SbH₃SO₄F₆ (P1̄) | r²SCAN+rVV10 | elastic shear modulus 9.0 GPa | Young modulus 22.6 GPa | negative ratio of transverse to axial strain 0.25 | calculated density 3.22 g cm⁻³ | B 15.1 GPa | universal anisotropy index A^U 2.3
Al₇Pd₂Zr₃ (R3̄m) | r²SCAN | mean Bader atomic volume of zirconium 16.9 Å3 | mean Bader atomic volume of palladium 25.6 Å3 | mean Bader atomic volume of aluminum 14.4 Å3
CsLiCu2Cl4 (I222) | r²SCAN+rVV10 | Li quadrupolar coupling constant CQ (absolute value) 0.026 MHz | highest zero-field quadrupole resonance frequency of the Li nuclei 0.013 MHz | EFG Vzz (Cu) -8.25 ×10²¹ V/m² | η of the EFG at Cu 0.10 | Cu quadrupolar coupling constant CQ (absolute value) 43.9 MHz | highest zero-field quadrupole resonance frequency of the Cu nuclei 22.0 MHz
Y4GaPS2 (P2/m) | r²SCAN | shortest Y–P distance 2.80 Å | shortest Y–S distance 2.81 Å | shortest Y–Ga distance 2.83 Å
Rb₂BO₃H (Pnma) | r²SCAN shifted to the HSE06 gap | refractive index extrapolated to infinite wavelength 1.55 | ε_inf 2.39 | refractive index at 589 nm 1.56 | birefringence in the long-wavelength limit 0.047 | double refraction for 589 nm light 0.049 | Abbe's number 63
Sn₂Ni₃Sr (P6₃/mmc) | r²SCAN | plasma frequency ωp 4.45 eV | r.m.s. Fermi speed 5.54 ×10⁵ m/s | ρ0 × λ 14.9 ×10⁻¹⁶ Ω m² | minimum plasma frequency 1.43 eV | maximum plasma energy ħω_p 5.36 eV | ρλ product along the best axis 10.5 ×10⁻¹⁶ Ω m²
TiSc₂S₄ (C2/m) | HSE | calculated Eg 1.04 eV
KBiSn2F8 (P2/m) | HSE | calculated Eg 4.05 eV
CaV4O8 (C2/m) | r²SCAN+U | elastic tensor component C11 233 GPa | elastic tensor component C12 79.5 GPa | elastic tensor component C13 34.6 GPa | elastic tensor component C22 204 GPa | elastic tensor component C23 34.4 GPa | elastic tensor component C33 116 GPa
ordered Na₀.₅Li₀.₅YF₄ (Cmcm) | r²SCAN | calculated density 3.94 g cm⁻³
Rb2UO2S2 (C2/m) | r²SCAN shifted to the HSE06 gap + spin-orbit coupling | refractive index n at 18° from [100] (λ = 589 nm) 1.94 | n at 589 nm along the indicatrix axis 12° from the crystallographic c axis 2.16 | refractive index for 589 nm light polarised parallel to the b-axis 2.50
CaYNi2P2 (P-3m1) | r²SCAN | shortest Ni–P distance 2.23 Å | shortest Y–Ni distance 2.94 Å | shortest Ca–P distance 3.04 Å
Ru₃Hf₃Ge₂Si (P6̄2m) | r²SCAN | Ru quadrupolar coupling constant CQ (absolute value) 18.7 MHz | highest zero-field quadrupole resonance frequency of the Ru nuclei 5.36 MHz | EFG Vzz (Ge) -2.33 ×10²¹ V/m² | η of the EFG at Ge 0.00 | Ge quadrupolar coupling constant CQ (absolute value) 11.1 MHz | highest zero-field quadrupole resonance frequency of the Ge nuclei 1.84 MHz
Al₂GaIr₂NiZr₃ (Amm2) | r²SCAN | E_form -0.89 eV per atom
UAu₂K₂Te₄ (C2/m) | r²SCAN+rVV10 | CBM effective mass 6.40 m_e
La₄AsTe₂Se (P2/m) | r²SCAN+rVV10 | plasma frequency ωp 3.06 eV | r.m.s. Fermi speed 5.00 ×10⁵ m/s | ρ0 × λ 27.7 ×10⁻¹⁶ Ω m² | minimum plasma frequency 2.60 eV | maximum plasma energy ħω_p 3.35 eV | ρλ product along the best axis 23.5 ×10⁻¹⁶ Ω m²
Ni₃Cs₂Se₄ (Fmmm) | r²SCAN+rVV10 | slope of Eg versus pressure 2.2 meV/GPa | calculated volume deformation potential of the band gap aV -0.05 eV | calculated slope of the minimum direct gap vs. ln(V/V0) 0.11 eV | B 23.6 GPa
FeLiRb₂As₂ (Ibam) | r²SCAN+rVV10 | rubidium 4p occupation number per atom 6.0 | centroid of the occupied Rb 4p PDOS (E_VBM = 0) -12.27 eV | iron 3d occupation number per atom 6.4 | centroid of the occupied Fe 3d PDOS (E_VBM = 0) -3.47 eV | arsenic 4s occupation number per atom 1.7 | centroid of the occupied As 4s PDOS (E_VBM = 0) -10.11 eV
PdAg2Au (I4/mmm) | r²SCAN | L* value 79 | a* (CIELAB colour) 3 | CIE b* 6 | chroma (C*ab) 7
Mn₅CoSe₁₂ (C2/m) | r²SCAN+rVV10 | resistivity–mean free path product along the worst axis 90.5 ×10⁻¹⁶ Ω m² | transport spin polarization Pt 36 %
Y₅As₄S (Immm) | r²SCAN | Y 4d projected DOS at the Fermi level (states/eV per Y atom) 0.30 | As 4s projected DOS at the Fermi level (states/eV per As atom) 0.001 | As 4p projected DOS at the Fermi level (states/eV per As atom) 0.061 | S 3p projected DOS at the Fermi level (states/eV per S atom) 0.033
β2-UNa₂F₆ | HSE | calculated Eg 3.49 eV
V₅TiC₆ (C2/m) | r²SCAN | shortest V–C distance 2.06 Å | shortest Ti–C distance 2.10 Å
NbTaHf (I4mm) | r²SCAN | K0 145 GPa